SiSn [I-4], -0.8% (001) biaxial strain; M05-2X; computed minimum direct band gap 3.284 eV